We ran r²SCAN on LiCrSnO$_{4}$ (Imma) and found that its net magnetic moment is 0.00 μB per atom.
When La$_{11}$Hg$_{3}$N$_{5}$ (Amm2) is calculated with r²SCAN, the volume is 25.2 Å³ per atom.
When VTcBr$_{2}$Cl$_{4}$ (C2) is calculated with r²SCAN, the largest atomic moment is 2.20 μB, the magnetisation is 0.00 T and the lead of parallel spins over the best other order is -92 meV per magnetic atom.
When Tm$_{3}$AuC (Pm$\bar{3}$m) is calculated with r²SCAN (remark: 4f moments left out), the largest atomic moment is 0.14 μB, the magnetisation is 0.12 T and the size of the spin polarisation at Fermi level is 39 %.
We ran HSE06 on TlBiSe$_{2}$ (R$\bar{3}$m) and found that its volume is 30.2 Å³ per atom.
When BaCaH$_{2}$(NH$_{2}$)$_{2}$ (Pm) is calculated with r²SCAN, the density is 3.17 g/cm³, the energy above competing phases is 72 meV/atom and the cohesive energy is 3.37 eV/atom.
When LaMnGa3 (I4mm) is calculated with r²SCAN, the density is 6.59 g/cm³, the energy above competing phases is 98 meV/atom, the cohesive energy is 3.62 eV/atom and the states at Fermi level is 0.41 per eV per atom.
When TlCaI$_{3}$ (R3c) is calculated with HSEsol, the net magnetic moment is 0.00 μB per atom.